{"compound": "SiBCN glass (H atomic fraction 8%, model stoichiometry Si28B24N54C8H10)", "system": "reaction B-N + CH3OH → B-OCH3 + H-N of one molecule with one B-N bond, at one 1.43 Å bond picked as typical, with the attacked B bonded to 2 N and 1 C, and the leaving N to 2 B and 1 Si at angles of 107° and 120° to the bond, in the product", "method": "r²SCAN+rVV10", "remark": "the glass is a bond-switching model; other bonds change too; the attacked bond doesn't fully break", "distance between the attacked B and the leaving N [angstrom]": 1.68, "distance from the molecule-derived O to the attacked B site [angstrom]": 1.56, "distance d(O–H) between the molecule's O and the H being transferred [angstrom]": 2.28, "interatomic distance between the departing N and the migrating H [angstrom]": 1.02}